Simulation summary

1. dipotassium magnesium dicarbonate (#166): AFQMC on the volume (against r2SCAN+rVV10) auxiliary-field quantum Monte Carlo correction to the volume 1.2 %
2. K$_{3}$TeF (#221): AFQMC on the volume (against r2SCAN+rVV10) auxiliary-field quantum Monte Carlo correction to the volume 0.2 %
3. RbPN$_{2}$ (#227): AFQMC on the volume (against r2SCAN) auxiliary-field quantum Monte Carlo correction to the volume -1.2 %
4. TlAsTeO$_{6}$ (#149): AFQMC on the volume (against r2SCAN) auxiliary-field quantum Monte Carlo correction to the volume -1.3 %
5. aluminium orthoborate (#12): AFQMC on the volume (against r2SCAN) auxiliary-field quantum Monte Carlo correction to the volume 0.1 %
6. cubic sodium tetraselenoantimonate: AFQMC on the volume (against r2SCAN+rVV10) auxiliary-field quantum Monte Carlo correction to the volume 0.6 %
7. LiScGe$_{2}$O$_{6}$ (#146): AFQMC on the volume (against r2SCAN) auxiliary-field quantum Monte Carlo correction to the volume 0.0 %
8. thallium hexafluoroaluminate (#148): AFQMC on the volume (against r2SCAN+rVV10) auxiliary-field quantum Monte Carlo correction to the volume 4.1 %